formula; symmetry; method; D(E) averaged from about 0.2 eV below to about 0.2 eV above E_F [states/eV per atom]
AuPb4P2; C2/m; r²SCAN+SOC; 0.319